Simulation summary

α-cristobalite SiO2(101) slab with single (Q3) silanols at a coverage of 4.9 nm⁻², C atom (in C6H16HfN2; bonded to 3 H and C; one of 2 alike) of the adsorbed product of the step O-Hf(NEtMe)3* + H → O-Hf(NEtMe)2* + HNEtMe (earlier: Hf(NEtMe)4 binds at O-H and loses NEtMe as HNEtMe), adsorbed at an areal density of 0.61/nm² / r2SCAN ΔSCF on r2SCAN+rVV10 geometries (remark: its lab check passed, but had no case like this; the product may have lower forms) / EB(C 1s) (adsorbate-free surface E_vac = 0, calibrated to one experimental line) 290.08 eV